formula & symmetry & system & experiment & functional & calculated smallest direct gap [eV] \\
\hline
gamma-CuI & F-43m & (110) surface, 6.3 Å film & bulk CuI (sphalerite, F-43m): band gap 2.95 eV (298 K, direct) & HSE & 2.830 \\